formula & space group & functional & result \\
\hline
tetragonal LiSm$_{2}$GaO & P4/mmm & r2SCAN+rVV10 & mass density 6.89 g cm⁻³; ΔE vs. competing phases -42 meV per atom; density of states at the Fermi level 0.20 per eV per atom \\
YCo2B2C & I4/mmm & r2SCAN & mass density 6.20 g cm⁻³; ΔE vs. competing phases 28 meV per atom; cohesive energy of the solid 6.00 eV atom⁻¹; density of states at the Fermi level 0.40 per eV per atom \\